HfZrO4 in Pc, no. 7, S replacing O (S_{O}), ferroelectric orthorhombic phase with alternating (001) planes of Hf and Zr, q = +3, S = 1/2, at the O site neighboring 2 Hf and 1 Zr at 2.11 Å on average, near-C1 symmetry
functional: PBEsol on HSE06 geometries
remark: this charge is never the stable one
total spin-up minus spin-down population of the Hf atoms: 0.09 electrons
total spin-up minus spin-down population of the O atoms: 0.47 electrons
total spin-up minus spin-down population of the S atoms: 0.42 electrons
total spin-up minus spin-down population of the Zr atoms: 0.02 electrons

I loss from adsorbed AlI3 to give AlI2* and I* on the Al/Ni termination of NiAl(110) after preadsorption of 3.2 PF3/nm², slab cell with a surface area of 0.94 nm²
functional: r2SCAN+rVV10//rev-vdW-DF2
remark: the same calculation in rev-vdW-DF2 missed its lab check on clean surfaces' barriers; the saddle has no imaginary mode on a rigid slab; the layer rearranges into a higher form than its reference, and a lower one may exist; any barrier to entering the layer is left out; an earlier saddle may be higher; the top lies below the separated reactants or products
Ea,app (from the gas-phase reactant): -1.68 eV

In-Ga-O in the amorphous phase (In:Ga at. ratio 1:5), O atom (bonded to 3 Ga; 3.26 Å from the defect) at an O vacancy (charge 0; the missing O was bonded to 3 Ga; nearest metals Ga at 1.5 Å, Ga at 1.6 Å, Ga at 2.1 Å, Ga at 3.3 Å and Ga at 3.4 Å)
functional: HSE06 on r2SCAN geometries
remark: such values missed their lab check; a learned potential made the glass
¹⁷O NMR quadrupolar coupling parameter C_Q: 5.29 MHz

3C-SiC in F-43m, no. 216, B replacing C (B_{C}), N↑ − N↓ equivalent to 1 μB at q = 0 and 0 μB at q = -1
functional: DFT (r2SCAN)
remark: from an extrapolated curve; such barriers missed their lab check, and real ones can be far lower
Marcus barrier for electron capture in charge state 0: 0.92 eV
ΔEb for hole capture, q = -1 (classical, from potential energy curves along the configuration coordinate): 0.03 eV
Marcus-theory energy barrier to hole capture, initial charge -1: 0.01 eV

cubic Zn4SeS3 in P-43m, no. 215, Ge replacing Zn (Ge_{Zn}), alloy with an ordered atomic arrangement
functional: hybrid DFT (HSE06)
Ge–S nearest-neighbour bond length for charge +2: 2.25 angstrom
distance of the Ge atom from the lattice site, charge +2: 0.04 angstrom
Ge–S nearest-neighbour bond length for charge 0: 2.55 angstrom
distance of the Ge atom from the lattice site, charge 0: 0.27 angstrom

the aqueous oxidation of the Si-H bond of Si(SiH3)(SnH3)(OH)-H (a cluster model of SiGeSn) by H2O2, 3 further explicit waters, etchant at 1 mol/L, one-step oxidation
functional: r2SCAN-D4/SMD//B3LYP-D4
remark: this method missed its lab check
relative free energy of the TS (Si-H and O-O cleavage with Si-O and H-O formation, separated reactants = 0, 25 °C): 96.0 kJ mol⁻¹

cubic Y2O3 in Ia-3, Ge on Y's site next to interstitial O, charge +2, spin 1/2, on the Y site with 6 O at a mean 2.28 Å, about C1 symmetry, nucleus: O with 1 O at 1.44 Å and 3 Y at 2.25 to 2.39 Å, 3.45 Å from the atom with the most spin
functional: r2SCAN on HSE06 geometries
oxygen-17 quadrupole coupling constant (QCC): -18.5 MHz
Voronoi spin population of the atom: 0.036 electrons

cubic BN, H–Si complex (H_{i}–Si_{B}), charge +1, spin 1/2, about C3v symmetry, nucleus: N with 4 B at 1.53 to 1.57 Å, 3.13 Å from the atom with the most spin, mean of 3 alike
functional: hybrid DFT (HSE06)
remark: this charge is never the stable one
integrated p spin density inside the atomic PAW sphere: 0.006 electrons